First-principles data

Within HSE06, La4AsTe3 (space group No. 166) is found to have a calculated bandgap energy of 0.00 eV.

The Cd_Al defect in GeAl2O4 (space group No. 40) (1 of 12 replaced) was studied in LDA, where its M_tot per cell equals 1 μB and its max. atomic spin moment m_s equals 0.477 μB.

Within HSE06, a (0 0 1)-oriented surface of zirconium titanium nitride (ZrTiN2) (space group No. 141) (10.9 Å thick) is found to have an average DOS within approximately ±0.2 eV of the Fermi level of 0.334 states/eV per atom.

chromium tantalum carbide (CrTaC2) (space group No. 123) was studied in r2SCAN+SOC, where its average DOS within approximately ±0.2 eV of the Fermi level equals 0.240 states/eV per atom, its max. atomic spin moment m_s equals 2.534 μB and its maximum magnitude of the site-projected orbital moment equals 0.004 μB.

A neutral H interstitial in NaAcFeH6 (space group P3m1) (27-atom cell) was studied in r2SCAN, where its M_tot per cell equals 1 μB and its max. atomic spin moment m_s equals 0.375 μB.

A film, in (11-20) orientation, of Ir-Cu-Al compound IrCu3Al6 (around 8 angstroms thick, outermost aluminum swapped out for cobalt) was studied in PBEsol, where its E_vac − E_F equals 4.64 eV.

Within PET-OMat-S (machine-learned potential), the Vac_Ga^0 defect in magnesium gallium tin nitride (MgGaSnN3) (space group No. 9) (36-atom simulation cell, with respect to the elemental phases) is found to have a ΔE_f of 7.25 eV.

Within r2SCAN+D3(BJ), the Ti_Bi defect (next to 3 S and 3 Te) in Bi2S2Te (space group No. 160) (1 of 14 replaced) is found to have a lattice constant a of 4.139 angstrom, a cell parameter along the c axis of 28.83 angstrom, a ⟨d_NN⟩ (dopant site, 6-fold coordination) of 2.679 angstrom and a relative change in volume per atom of -0.896 %.

Within HSE06, a (1 0 0)-oriented surface of Sc-Pt-Zn compound ScPt2Zn (space group No. 119) (5.7 Å thick) is found to have a calculated bandgap energy of 0.00 eV.

Within HSE06, the Zn_Nb defect (12-fold site) in niobium telluride (Nb5Te4) (space group No. 87) (1 of 25 replaced) is found to have a substitutional energy of 1.67 eV.

Within r2SCAN, the Si_Ge defect in calcium platinum germanide (Ca2PtGe3) (space group No. 191) (1 of 12 replaced) is found to have an average DOS within approximately ±0.4 eV of the Fermi level of 0.246 states/eV per atom.

An atomically thin sheet of Nb2CSe2 (space group No. 164) (number of layers: 2) was studied in HSEsol, where its calculated bandgap energy equals 0.00 eV.

Within r2SCAN, LuNbO4 (space group P2/c) is found to have a volume of 11.8 Å^3/atom.

A (0 0 1)-oriented surface of Au-Ag-Zn compound Au6Ag2Zn3 (space group No. 12) (10.3 Å thick) was studied in r2SCAN, where its specific surface energy equals 1.20 J m-2.

Within r2SCAN, BaNiGa2 (space group R-3m) is found to have a ΔE_f of -0.43 eV atom⁻¹.

Within PBEsol, a (10-11)-oriented surface of Pd-Ag compound PdAg3 (space group No. 194) (10.1 Å thick) is found to have an average DOS within approximately ±0.2 eV of the Fermi level of 0.262 states/eV per atom.